Crystal & Symmetry & Case & Theory & Remark & Result \\
\hline
self-trapped holes (a peroxide at charge +2) in amorphous In-Zn oxide (In:Zn = 5:1) & - & on atoms within a few Å of an O site at the top of the valence band, originally bonded to Zn at 1.94 Å, In at 2.08 Å, In at 2.11 Å, Zn at 2.18 Å & HSE06 (relaxed in HSE06) & a learned potential made the glass; not checked against measurements, and a related check on crystals missed; one site in one model & transition level ε(2+/0) measured down from the CBM 0.40 eV; transition level ε(2+/+) measured down from the CBM -0.94 eV; transition level ε(2+/0) measured from the VBM 1.61 eV; transition level ε(2+/+) measured from the VBM 2.95 eV \\
N dopant at the O site of amorphous In-Ga-O with cation ratio In:Ga = 1:5 & - & Ga–O bond distances of 1.84, 1.91 and 1.95 Å at this oxygen site before the defect is introduced & HSE06 (relaxed in HSE06) & a learned potential made the glass; not checked against measurements, and a related check on crystals missed; one site in one model & transition level ε(+/0) measured down from the CBM 1.38 eV; transition level ε(0/-) measured down from the CBM 1.34 eV; transition level ε(+/-) measured from the VBM 1.69 eV; transition level ε(+/0) measured from the VBM 1.67 eV; transition level ε(0/-) measured from the VBM 1.71 eV \\
oxygen vacancy in amorphous indium–gallium oxide (In:Ga atomic ratio 2:1) & - & O coordination 2 In + 1 Ga, mean of 10 sites & HSE06 & a learned potential made the glass; not checked against measurements; the RPA puts such levels lower in energy; some of its traps are shallow in r2SCAN, and may ionise in a larger cell; leaves out sites that trap nothing; at some sites another trap is over 1 eV lower & depth of the +2/0 charge-transition level below the conduction-band minimum, same site for both charge states -0.29 eV \\
interstitial O in non-crystalline In$_2$O$_3$ & - & where, in charge state 0, a peroxide bond joins an O with 2.16 and 2.22 Å bonds to In and an O with 2.11, 2.33 and 2.53 Å bonds to In & HISS & a learned potential made the glass; not checked against measurements, and a related check on crystals missed; one site in one model & transition level ε(0/2-) measured down from the CBM 1.11 eV; transition level ε(0/2-) measured from the VBM 1.81 eV \\
H interstitial in amorphous In-Hf-Zn-O (In:Hf:Zn = 3:1:2) & - & mean across samples & DD-PBE0 & a learned potential made the glass; not checked against measurements & level depth E$_C$ − ε(+1/-1) with each charge at its own most stable site (charge -1 limited to the hydride form) -0.31 eV \\
α-germanium(II) selenide & Pnma, no. 62 & ruthenium substitutional on germanium (RuGe) & DD-RSH-CAM & less sure for a partly filled d or f shell; a charge may not be stable & transition level ε(0/-) measured down from the CBM 0.27 eV; transition level ε(-/2-) measured down from the CBM 0.13 eV \\
3R-moly disulfide & - & interstitial titanium atom (Ti$_{\mathrm{i}}$) & HSE06 & a lower state may be missing; a less sure level; may be too deep; less sure for a partly filled d or f shell; a charge may not be stable; this method missed its lab check & transition level ε(+/0) measured down from the CBM 0.13 eV \\
monoclinic hafnium(IV) oxide & P2$_1$/c, no. 14 & molybdenum substitutional on hafnium (MoHf) & DD-RSH-CAM & less sure for a partly filled d or f shell; a charge may not be stable & transition level ε(-/4-) measured down from the CBM 0.26 eV \\
interstitial O in non-crystalline Ga-Zn oxide of metal ratio Ga:Zn = 2:1 & - & at a site where it rests at charge 0 as a peroxide ion, with O bonded to Ga at 1.89 Å, Ga at 2.00 Å, Zn at 2.45 Å, and O bonded to Zn at 1.97 Å, Ga at 2.07 Å & r2SCAN & a learned potential made the glass; not checked against measurements, and a related check on crystals missed; a single hole may be bound too weakly; one site in one model & transition level ε(0/-) measured down from the CBM 1.12 eV; transition level ε(0/-) measured from the VBM 0.92 eV \\
an O vacancy in amorphous Ga-Zn oxide (Ga:Zn = 1:5) & - & 150-atom sample no. 6 & DD-PBE0 & a learned potential made the glass; not checked against measurements & (+2/0) charge transition level below the conduction band minimum, between the most stable site of each charge state 0.20 eV \\
interstitial O in non-crystalline Ga-Zn oxide of metal ratio Ga:Zn = 1:2 & - & at a site where it rests at charge 0 as a peroxide ion, with O bonded to Ga at 1.97 Å, Zn at 2.29 Å, and O bonded to Zn at 2.05 Å, Ga at 2.11 Å, Zn at 2.21 Å & r2SCAN & a learned potential made the glass; not checked against measurements, and a related check on crystals missed; a single hole may be bound too weakly; one site in one model & transition level ε(0/-) measured down from the CBM 0.73 eV; transition level ε(-/2-) measured down from the CBM 1.00 eV; transition level ε(0/-) measured from the VBM 0.85 eV; transition level ε(-/2-) measured from the VBM 0.58 eV \\
a-InGaZnO (In:Ga:Zn = 2:3:1) with one O atom replaced by F & - & original local environment of the O site: 1 Ga at 1.86 Å, 1 Zn at 2.05 Å, 2 In at 2.10 and 2.30 Å & DD-PBE0 & a learned potential made the glass; not checked against measurements; one site in one model; one of its charges may have a lower form & transition level ε(+/-) measured down from the CBM -0.84 eV \\